According to r²SCAN+U, Ni1 O3 Sc1 in Cmcm has a mass per unit volume of 4.71 g cm⁻³, an energy relative to the most stable decomposition products of 127 meV per atom and a density of states at the Fermi level of 0.04 per eV per atom.